* F-atom loss on electron ionization of gaseous GeF4(NH3) (products: GeF3(NH3)⁺ + F + 2 e⁻): CCSD(T)//ωB97X-D3(BJ) (remark: not checked against measurements) minimum energy thermochemically required for the reaction at 0 K 12.32 eV
* free-standing (111) slab of polar orthorhombic (Pca21) Hf0.5Zr0.5O2 with 6 cation layers, polar axis c, Hf and Zr in alternate planes, with 1 × (OH⁻ added on the positive face and H⁺ added on the negative face), doped with 2 Gd for Hf and 1 O vacancy per 45 Å² cell, dopants in the middle layers: r²SCAN on r²SCAN+rVV10 geometries (remark: not checked against measurements; the doped film is only metastable; sensitive to the arrangement of H; its sign can depend on which middle layer the dopants took) change in vacuum-level discontinuity on dopant incorporation (surface with positive polarization charge minus surface with negative polarization charge) 0.37 eV
* Ta(CH3O)2(NH2)* → Ta(CH3OH)(CH3O)(NH)* on the N-terminated ε-TaN(10-11) surface: optB88-vdW//rev-vdW-DF2 (remark: this method puts whole depositions too far uphill) reaction energy with each species adsorbed separately 0.79 eV
* amorphous In-Ga-Zn oxide (In:Ga:Zn = 1:3:6), Zn atom (bonded to 4 O; 2.29 Å from the defect) at an O vacancy with one H 4.2 Å away (charge -1; as H on metal; the missing O was bonded to 1 Ga and 3 Zn; the metals nearest to the vacant site are Zn at 1.4 Å, Zn at 1.4 Å, Zn at 1.6 Å, Zn at 3.4 Å and Zn at 3.4 Å): HSE06 on r²SCAN geometries (remark: such values missed their lab check; a learned potential made the glass; metals trap two of the electrons, and in HSE06 such forms are almost never as stable as charge +1) zinc-67 quadrupolar coupling C_Q 19.0 MHz
* Mo(110) (clean), band of the C-H stretch of CH2 bonded to C and three Mo (the higher in wavenumber of 2 such; one mode per cell) at the reacting site after the step Et* → CH2=CH2* + H* (earlier: Et is adsorbed alone), 1.1 nm² cell: r²SCAN+rVV10 (remark: the product may have lower forms) mean length of the bonds involved in the stretch 1.098 Å, interatomic force constant along the bond axis, from the Cartesian Hessian 29.2 eV/Å²
* Cl-saturated Si0.5Ge0.5(100)-(2×1) with one Cl per dimerized surface atom, band of the Si-Cl stretch of Cl bonded to Si (4 modes per cell), 1.2 nm² cell: DFT-PBEsol (remark: one random arrangement of the alloy) intensity-weighted harmonic frequency ΣI_iω_i/ΣI_i 557 cm⁻¹
* ScAl (Pm-3m, no. 221), Zr at the Sc position: PBEsol on r²SCAN geometries (remark: not checked against measurements) Zr impurity formation energy, referenced to bulk Zr and bulk Sc 0.25 eV
* monoclinic ZrO2 (P21/c), Hg on Zr's site, charge -1, spin 1/2, about C1 symmetry, nucleus: Zr with 7 O at 2.06 to 2.29 Å, 2.11 Å from the atom with the most spin: DFT-HSE06 (remark: this charge is never the stable one; the isotropic part is numerically unsure by about 3 MHz; the isotropic part lacks core polarization) ⁹¹Zr Fermi contact term A_iso 8.92 MHz
* OH-terminated Si(111) (one OH per top Si) with 7.8 OH per nm² replaced by F, 1.15 nm² cell: r²SCAN+rVV10 mean QTAIM (Bader) atomic charge in the starting surface, surface Si subsequently bonded to 1 added F 0.88 e, mean atoms-in-molecules (AIM) Bader charge after the modification for surface Si having 1 added F in its coordination shell 0.88 e, initial mean bond distance to back-bonded Si neighbors, intact bonds, for surface Si that takes up 1 added F 2.351 Å, average length of the unbroken Si–Si back bonds after surface modification, for surface Si atoms with 1 added F attached 2.344 Å
* wurtzite AlN alloyed with In and Gd at 8.33% and 8.33% of the cation sites, respectively, stress-free, one quasi-random Al40In4Gd4N48 cell: DFT (LDA) (remark: the same calculation in r2SCAN+rVV10 missed its lab check) high-frequency dielectric constant perpendicular to the c axis 5.07, electronic contribution-only relative permittivity ε∞,33, 3 ∥ c 5.23
* NH2* on bixbyite Y2O3(111) fluorinated to 9.3 F per nm², coverage 0.52 per nm², intact: rev-vdW-DF2//r²SCAN+rVV10 (remark: not checked against measurements; one of several forms of this termination) energy of adsorption, negative when adsorption is favorable -0.81 eV
* amorphous Si3N4 with 4.3 NH2 and 4.3 NH per nm², band of the symmetric N-C stretch of CH3 bonded to N (mixed with the rock of CH3 bonded to N; the higher in wavenumber of 2 such; 2 modes per cell) at the reacting site after the step N-H* + Hf(NMe2)4 → N-Hf(NMe2)3* + HNMe2, 1.2 nm² cell: r²SCAN+rVV10 (remark: not checked against measurements; one small patch, and a learned potential made the glass; the product may have lower forms) IIR per cell (E ⊥ surface) 37 km/mol
* Rh(111)/Si-terminated 3C-SiC(111) coincidence interface containing Sn, one solute atom per 0.75 nm², matched at 4:3 surface cells, rotated by 30°, SiC strained by 0.7% and 0.7%: DFT-PBEsol (remark: the same calculation in r2SCAN missed its lab check; an idealized interface, with no sites tried inside the SiC; the conductor would break within itself first; includes a transfer of charge that parted faces wouldn't have) ΔW_sep per solute atom (Rice-Wang), solute on the SiC fracture surface, negative for embrittlement -0.91 eV
* substitutional Zn on an Al site near the amorphous Al2O3/amorphous In3GaZn2O8 interface, 1.3 Å into the amorphous Al2O3 from interface 1, at a site bonded to 4 O: HISS (remark: one site in one model; a metastable level in HSE06; includes a wider rearrangement of the stack; involves a charge at which the stack's own anions bond to each other; the same calculation in HSE06 missed its lab check) +1/0 CTL referenced to the VBM of amorphous In3GaZn2O8 2.08 eV
* OsSi (Pm-3m), free-standing 1.15 nm diameter [100] nanowire, 24 atoms per repeat, as Os12Si12: DFT-r2SCAN (remark: magnetic here, unlike the bulk, perhaps spuriously) mean change in bond length after relaxation, relative to the as-cut structure -1.2 %, maximum transverse internuclear separation d_max in the wire 11.1 Å
* initially unpassivated GaAs(110) with chlorine adsorbed to an areal density of 13.3 atoms/nm², 1.35 nm² cell: r²SCAN+rVV10 (remark: a rebuilt layer, which a real surface needn't reach; this method missed its lab check on level shifts) surface-modification-induced change in vacuum level relative to the electrostatic potential at the slab center 1.46 eV
* BAs (F-43m), in uniaxial strain normal to (100), lateral lattice held: DFT-PBEsol tensile stress (true) at 18% extension 38.9 GPa, tensile stress (true) at 21% extension 43.0 GPa, tensile stress (true) at 24% extension 46.2 GPa, tensile stress (true) at 27% extension 48.2 GPa, tensile stress (true) at 30% extension 49.3 GPa, tensile stress (true) at 33% extension 49.6 GPa
* gas-phase proton-transfer reaction GeH4 + HN(CH3)2 → GeH3N(CH3)2 + H2: transition-state theory with Eckart tunneling on r²SCAN-D4//ωB97X-D3(BJ) (remark: the same calculation in ωB97M-V missed its lab check on rates) log10 of the high-pressure-limit rate constant (cm³ molecule⁻¹ s⁻¹) at 100 °C -36.1, log10 of the high-pressure-limit rate constant (cm³ molecule⁻¹ s⁻¹) at 200 °C -31.3, log10 of the high-pressure-limit rate constant (cm³ molecule⁻¹ s⁻¹) at 300 °C -28.1, log10 of the high-pressure-limit rate constant (cm³ molecule⁻¹ s⁻¹) at 400 °C -25.8
* V2N (P-31m, no. 162), C interstitial defect, another low site, C takes a site of N and pushes that atom out, C next to 6 V, host N displaced off the lattice sites, 0.02 Å from the nearest ideal N site: DFT-r2SCAN minimum C-V distance 1.99 Å
* AlI4 adsorbed on θ-CuAl2(101) (Al/Cu-terminated): rev-vdW-DF2 net atoms-in-molecules (AIM) charge of the adsorbate -0.60 e, work function change upon adsorption at one adsorbate per 1.41 nm² 0.34 eV, highest unscaled harmonic adsorbate frequency ω_max 377 cm⁻¹
* AlH2Cp adsorbed on Al/Ru-terminated RuAl(110): detailed balance with unit sticking on RPBE//rev-vdW-DF2 (remark: the same calculation in rev-vdW-DF2 missed its lab check on binding energies; an adsorbate's ring lies on the surface, and has nearly left its metal) log10 of the desorption rate constant in s⁻¹ at 200 °C -10.2, log10 of the desorption rate constant in s⁻¹ at 300 °C -5.2, log10 of the desorption rate constant in s⁻¹ at 400 °C -1.6
* wurtzite GaN (P63mc, no. 186), Mg at the Ga position paired with Li at the Ga position, in its lowest form at each charge: DFT-HSE06 (remark: not checked against measurements) relaxation volume in charge state -1 with the Fermi level at the valence band maximum 6.3 Å^3, relaxation volume ΔV_rel of the -1 charge state, Fermi energy at the conduction band edge 0.2 Å^3, dE_f/dε_∥ ((001) biaxial strain, tension positive, charge state -1, EF = E_VBM) -134 meV/%, strain sensitivity of the defect formation energy under [100] uniaxial tensile stress, signed minimum over orientations (q = -1, Fermi level at VBM) -66 meV/%, maximum strain derivative of the defect formation energy over orientations, uniaxial tension along [100], charge state -1, Fermi level at the VBM -35 meV/%
* W(110) (clean surface), N atom (in C8H21N2Si; bonded to 2 C and Si, and to W of the surface) of reacted SiH2(NEt2)2 (split into C8H21N2Si (on W) and H (on W)), coverage 0.67 per nm²: r²SCAN ΔSCF on r²SCAN+rVV10 geometries (remark: its lab check passed, but had no case like this; other products may be lower) N 1s binding energy (referenced to the Fermi level, calibrated to one measured line) 399.00 eV
* tetragonal HfO2, Ba at the Hf position: r²SCAN with HSE06 band edges (remark: the carriers may be the host's own; the host's gap may be too narrow; the carriers probably lie mostly on the host's atoms) charge-state transition level (0/2-) referenced to the VBM 1.66 eV, charge-state transition level (0/2-) under the CBM 4.71 eV
* HfZrO4 (Pc, no. 7), La at the Zr position paired with C at the O position, polar orthorhombic phase, Hf and Zr in alternate (001) planes, charge -1, on the O site with 2 Hf at 2.13 to 2.25 Å and 2 Zr at 2.13 to 2.26 Å, atom: C with 1 O at 1.57 Å, 2 Hf at 2.12 to 2.36 Å, 1 Zr at 2.13 Å and 1 La at 2.47 Å, part of the defect: r²SCAN ΔSCF (remark: such values missed their lab check) C 1s XPS chemical shift vs. C on the O site (q = -2) 2.59 eV, C 1s initial-state CLS vs. C_O (q = -2) 2.31 eV, final-state contribution to the C 1s core-level shift relative to C on the O site in charge state -2 0.28 eV
* rutile GeO2 (P42/mnm), As on Ge's site next to Si on Ge's site, in its lowest form at each charge: DD-r²SCAN (remark: not checked against measurements) relaxation volume in charge state -1 with the Fermi level at the valence band maximum 5.9 Å^3, relaxation volume ΔV_rel of the -1 charge state, Fermi energy at the conduction band edge -2.5 Å^3, dE_f/dε_∥ ((001) biaxial strain, tension positive, charge state -1, EF = E_VBM) -93 meV/%, rate of change of formation energy with axial tensile strain, stress applied along [100] only, charge -1, electron chemical potential at the valence band maximum -24 meV/%
* NbAl3 (I4/mmm, no. 139), vacancy-mediated Ta diffusion, on Al's site, paired with a vacancy of Al: RPBE on r²SCAN geometries (remark: not checked against measurements) solute–vacancy binding energy (positive = attractive) 0.38 eV
* wurtzite-structure ZnO with 8.33% of its cation sites occupied by Mn, stress-free, one quasi-random Zn44Mn4O48 cell, uniform polarization reversal through the layered hexagonal structure: DFT-PBEsol (remark: not checked against measurements; a structure has almost no gap, so the k-mesh may be too coarse) switching barrier Eb 113.2 meV per formula unit, end-point energy difference of the switching path (final minus initial) at fixed dopant arrangement 0.0 meV per formula unit
* amorphous Ga-Zn mixed oxide with a molar Ga-to-Zn ratio of 1:1, O atom (bonded to 1 Ga and 3 Zn; 3.90 Å from the defect) at interstitial H (charge -1; as a hydroxyl; nearest metals Ga at 2.5 Å, Zn at 2.6 Å, Zn at 2.7 Å, Ga at 2.7 Å and Ga at 3.6 Å): HSE06 on r²SCAN geometries (remark: such values missed their lab check; a learned potential made the glass; metals trap two of the electrons; includes a lasting rearrangement of the glass) NQCC C_Q for ¹⁷O 1.96 MHz
* additional Sb atom in organosilicate glass (SiCOH) containing one CH3 group for every three Si, charge 0, mean over cells' lowest sites: r²SCAN+rVV10 on r²SCAN geometries (remark: not checked against measurements; the glass is a bond-switching model) solution energy relative to bulk Sb 1.99 eV, incorporation energy relative to an isolated Sb atom -0.80 eV
* otherwise H-passivated (110) surface of Ge, gain peak (mostly the symmetric C-H stretch of CH3 bonded to Si) in the infrared difference spectrum (after less before, reacting groups only, field normal to the surface, 20 cm-1 line width) of the step SiH3CH3(g) → SiH2CH3* + H* (at two bonded surface atoms (bare Ge and bare Ge)), 1.4 nm² cell: r²SCAN+rVV10 (remark: not checked against measurements; the product may have lower forms) increase in infrared intensity per cell (equivalent single line of the same height) 1.9 km/mol
* HCOOH* → HCOO* + H* on Rh(211) with 1.7 hfac ligands per nm² preadsorbed, 1.78 nm² cell, hfac: hexafluoroacetylacetonate: r²SCAN+rVV10//rev-vdW-DF2 (remark: the same calculation in rev-vdW-DF2 missed its lab check on clean surfaces' barriers; the layer has a lower arrangement that the search missed; the search may have missed a lower arrangement of the layer; the slab's lower magnetic state isn't used; the clean surface's cell may differ in width) ΔETS relative to the clean surface (gas-phase reference for both) 0.03 eV